Computed values

* Pd6SbTe2 in I4mm, #107: GGA-PBEsol (remark: without LO-TO splitting) highest optical phonon frequency at Γ 213 cm^-1
* RuRh4Ni in Amm2, #38: MVS total magnetic moment per atom 0.39 μB per atom